| compound | symmetry | case | expt. | theory | remark | formation energy per atom [eV per atom] |
|---|---|---|---|---|---|---|
| orthorhombic ordered Sr4CdInSn0.5Si1.5 | #42 | - | - | PET-OMAD-S (machine-learned potential) | - | -0.4 |
| monoclinic LaY6LuSi8 | #8 | - | - | r2SCAN meta-GGA | - | -0.9 |
| tetragonal Rb4IrO4 | #87 | - | - | HSE06 hybrid DFT | not the ground state | -1.2 |
| rhombohedral HfZr2S3Se3 | #146 | ultrathin sheet, 1 layer thick | - | r²SCAN+D3(BJ) | - | -1.6 |
| Al2PN | Cm | - | - | PBEsol+D3 | doubtful: it includes the strain energy of another functional's geometry | -1.0 |
| Ce2Pt2In | P4/mbm | - | - | r2SCAN meta-GGA | - | -1.1 |
| monoclinic TiSnS3Se | #8 | - | - | GAM | doubtful: it includes the strain energy of another functional's geometry | -0.4 |
| tetragonal ordered ZrIn0.5Al0.5 | #139 | - | - | HSE06 hybrid DFT | doubtful: it includes the strain energy of another functional's geometry | -0.4 |
| tetragonal LaCoGeN | #129 | - | - | rev-vdW-DF2 | doubtful: it includes the strain energy of another functional's geometry | -0.9 |
| Au3Ag2In | P-6m2 | - | - | r²SCAN+SOC | doubtful: it includes the strain energy of another functional's geometry | 0.0 |
| monoclinic MnSbO4 | #13 | - | - | r2SCAN meta-GGA | - | -1.8 |
| tetragonal aluminum sulfide | #109 | - | Al2S3 (P61): formation enthalpy -724 kJ/mol (single crystal, 298 K) | HSE06 hybrid DFT | - | -1.2 |
| monoclinic ordered GaSe0.75S0.25 | #12 | ultrathin sheet, 1 layer thick | - | DFT-LDA | doubtful: it includes the strain energy of another functional's geometry | -0.6 |
| MgCd3Te4 | P-43m | - | - | PBEsol+D3(BJ) | - | -0.4 |
| trigonal SrLaCu2As2 | #164 | - | - | PET-MAD-S 1.6 (machine-learned potential) | - | -1.0 |
| orthorhombic ordered Mg0.5Hg0.5S | #26 | - | - | PBEsol+D3(BJ) | doubtful: it includes the strain energy of another functional's geometry | -0.9 |
| tetragonal ordered Cd0.5Zn0.5S | #122 | - | - | HSE06 hybrid DFT | - | -0.8 |
| monoclinic TiPt2Zn2 | #12 | - | - | DFT-LDA | doubtful: it includes the strain energy of another functional's geometry | -0.6 |
| monoclinic MoVTe4 | #8 | ultrathin sheet, 1 layer thick | - | HSE06+D3(BJ) | doubtful: it includes the strain energy of another functional's geometry | -0.1 |
| tetragonal BaCa4Zn | #123 | - | - | OFR2 | doubtful: it includes the strain energy of another functional's geometry | 0.0 |
| monoclinic Ga2Se5 | #12 | - | - | rev-vdW-DF2 | - | -0.4 |
| tetragonal Ba2MgGa7 | #115 | - | - | MACE-MPA-0 (machine-learned potential) | - | -0.4 |
| trigonal ZrPd2O6 | #162 | - | - | r2SCAN meta-GGA | - | -1.5 |
| rhombohedral NiCu8Ga6 | #148 | - | - | r2SCAN meta-GGA | - | -0.1 |
| hexagonal La3Rh2In3 | #189 | - | - | DFT (PBEsol) | - | -0.6 |
| PtNi4Cu4 | I4/mmm | - | - | DFT (PBEsol) | - | 0.0 |
| tetragonal ordered K1.5Rb0.5CuAuCl2Br4 | #115 | - | - | HSE06 hybrid DFT | - | -1.1 |
| orthorhombic ordered Cu2Cd0.5Hg0.5SnTe4 | #38 | - | - | PET-MAD-S 1.6+D3(BJ) (machine-learned potential) | - | -0.2 |
| trigonal CaIr2O6 | #162 | - | - | r2SCAN meta-GGA | - | -1.4 |
| monoclinic La2C2N4ClF | #6 | - | - | PET-MAD-S 1.6 (machine-learned potential) | - | -1.7 |
| rhombohedral Ga4Al3N7 | #160 | - | - | r2SCAN meta-GGA | - | -1.1 |
| cubic BeCu | #221 | - | - | DFT (PBEsol) | - | -0.1 |